| Crystal | Symmetry | Method | Remark | Energy of mixing from HfNbPd and HfNbNi in the P4/nmm structure [meV/atom] |
|---|---|---|---|---|
| PdNiNb2Hf2 | P4mm, #99 | WC | doubtful: it includes the strain energy of another functional's geometry | 8.440 |